DFT results

Compound, Space group, Theory, Energy of formation [eV/atom]
InNbO4, F-43m, SevenNet-0 (machine-learned potential), -2.1
tetragonal MoRh₆Sn, "P4/mmm, #123", N12, -0.3
cubic CHf₃N₃Zr, "Pm3̄m, #221", DFT (r2SCAN), -1.8
tetragonal ordered Ta₀.₅Nb₀.₅Au, "P4/mmm, #123", PET-OMat-S (machine-learned potential), -0.1